Calculated properties

Crystal & System & Method & Result \\
\hline
reactant complex (RC) for Sc(N(CH3)2)3 + O → Sc(CH3NCH2)(N(CH3)2)2 + OH, a gas-phase abstraction & triplet & ωB97X-D3(BJ) & r_C–H (bond cleaved in the reaction) 1.11 Å; Mayer bond index of the C-H bond that the reaction cleaves 0.94; separation of the oxygen and hydrogen atoms between which the reaction forms a bond 2.69 Å; Mayer bond order (MBO) of the O–H bond created during the reaction 0.00 \\
(0001) surface of β-Si3N4 covered with NH2 (6.0 nm⁻²) and NH (6.0 nm⁻²) & reaction N-SiH(NMe2)2* + N → N-SiH(NMe2)(NMeCH2)* + NH (hydrogen abstraction by a radical; following N-H* + SiH(NMe2)3 → N-SiH(NMe2)2* + HNMe2; the grafted Si is bonded to one NH of the surface), 1.50 nm² cell & r2SCAN+rVV10 & vacuum-referenced highest occupied level of the reacted slab once any volatile product has desorbed -3.20 eV; slab LUMO energy relative to vacuum after the reaction step (any gaseous product removed) -1.07 eV; shift in the cell's dipole toward the vacuum after the step and purge of any gaseous product, referenced to the pre-step surface -0.20 e Å \\